Simulation summary

| Crystal | Space group | Case | Theory | Remark | Marcus hole-capture barrier, q = +1 [eV] |
|---|---|---|---|---|---|
| monoclinic HfO2 | P21/c | Os on Hf's site, net spin 2 μB at charge +2 and 3 μB at charge +1 | r2SCAN meta-GGA | a lower electronic state was found; the carrier changes its orbital on the way; the host also self-traps holes; such barriers missed their lab check, and real ones can be far lower | 0.04 |